HSE06 run on HfLiRbF6 [F-43m, No. 216] finished: calculated E_gap = 9.88 eV
an optimally tuned hybrid with spin-orbit coupling run on rubidium fluorosilicate [Fm-3m, No. 225] finished: calculated E_gap = 13.41 eV
HSE06 run on KBiO2 [P2/c] finished: calculated E_gap = 2.43 eV
r2SCAN+rVV10 run on Bi2Ba2Ra7S6 [Imm2, No. 44] finished: calculated E_gap = 0.00 eV
PBE run on Hf5Os2Ir4Sn3 [R3m] finished: calculated E_gap = 0.10 eV
r2SCAN run on Li3B2O4F [Amm2, No. 38] finished: calculated E_gap = 5.46 eV
HSE06 run on LiAgI2 [P4/mmm] finished: calculated E_gap = 1.77 eV
HSE06 run on Ca2HfTiO6 [P21/c] finished: calculated E_gap = 4.64 eV
HSEsol run on ordered Mg0.75Zn0.25Se [Pm-3m, No. 221] finished: calculated E_gap = 0.18 eV
r2SCAN run on Zr2ScCuS6 [P-31m, No. 162] finished: calculated E_gap = 0.66 eV
HSE06 run on lithium aluminum nitride [I-42d, No. 122] finished: calculated E_gap = 4.00 eV; vs experiment: Li3AlN2 (Ia-3): band gap 4.4 eV (direct)
HSE06 run on HgCd2O3 [C2] finished: calculated E_gap = 1.32 eV